First-principles data

compound & space group & system & method & result \\
\hline
PtPd$_{3}$Fe$_{4}$ & #139 & spin polarization neglected & DFT-PBEsol & cell parameter a 3.689 Å; unit cell dimension c 14.51 Å; volumetric mass density 12.40 g/cm3; avg. NN distance r$_{NN}$ 2.579 Å \\
CaC4O4 & I41/amd & - & DFT-PBEsol & volume per atom 13.5 A^3/atom \\